| crystal | system | method | remark | isotropic ²⁹Si hyperfine coupling a [MHz] | axial ²⁹Si hyperfine coupling b (A∥ = a + 2b) [MHz] |
|---|---|---|---|---|---|
| 4H-silicon carbide | complex of Ti on the Si site and Cl on the C site (Ti_Si–Cl_C), 4H polytype, charge +1, spin 1, on the quasi-cubic site of C and the quasi-cubic site of Si, about Cs symmetry, nucleus: Si with 4 C at 1.87 to 1.90 Å, 4.8 Å from the atom with the most spin, mean of 2 alike | PBEsol on HSE06 geometries | the ground state is unsure; the isotropic part lacks core polarization | -17.3 | -0.72 |